C$_4$H$_{12}$P$_{10}$S$_8$ [P$\bar{1}$] | rVV10 | lowest zone-centre optic mode frequency (negative when imaginary) 49.30 cm^-1